First-principles data

crystal & case & functional & remark & E(-1/-2) − E_V in terms of the 4H-SiC valence band edge [eV] \\
\hline
Si vacancy (V_Si) near the interface of SiO2 with the polar basal faces of 4H-SiC & 0.7 Å into the 4H-SiC from interface 1, the Si face, (0001), of 4H-SiC against SiO2 & HSE06 & one site in one model; a metastable level; includes a wider rearrangement of the stack; its rebonding leaves an atom further out short of a bond; a broken-symmetry spin state; this method missed its lab check & 2.06 \\